Computed values

CoNiGeSi (Pmc21), (010) surface, 5.8 Å film by RPBE (remark: doubtful: it includes the strain energy of another functional's geometry) → surface energy σ 1.74 J/m2
bcc indium metal(110), 10.8 Å film by DFT-PBE → surface energy σ 0.32 J/m2; vs experimental value: In (phase not stated): mean surface energy 0.674 J/m² (high temperature, printed temperature unit doubtful)
hafnium titanate(001) (P2/c), 7.6 Å film by SevenNet-l3i5 (machine-learned potential) → surface energy σ 1.03 J/m2
AuCu₃Sn₄(010) (C2/m), 4.2 Å film by RPBE (remark: doubtful: it includes the strain energy of another functional's geometry) → surface energy σ 0.66 J/m2
YScInN₃(100) (Imm2), 10.0 Å film by DFT-PBE → surface energy σ 1.98 J/m2
In₂GaTe₂Se(112̄0) (P3m1), 4.2 Å film by DFT-PBEsol → surface energy σ 0.26 J/m2
WMoSi₄(001) (I4₁/amd), 11.7 Å film by DFT-r2SCAN (remark: doubtful: it includes the strain energy of another functional's geometry) → surface energy σ 2.59 J/m2
CoSbO₄(110) (Imma), 8.4 Å film by DFT-PBEsol → surface energy σ 1.08 J/m2
cuprous hydride(101̄0) (P6₃mc), 9.8 Å film by PBE+D3 (remark: doubtful: it includes the strain energy of another functional's geometry) → surface energy σ 1.06 J/m2
Si3CGe2 (Imm2), (100) surface, 5.5 Å film by PET-MAD-S 1.6 (machine-learned potential) → surface energy σ 1.23 J/m2
CoNi2Si6 (Immm), (001) surface, 17.0 Å film by DFT-PBEsol → surface energy σ 1.57 J/m2
PtSTe (P3m1), (11-20) surface, 5.8 Å film by DFT-r2SCAN (remark: doubtful: it includes the strain energy of another functional's geometry) → surface energy σ 0.85 J/m2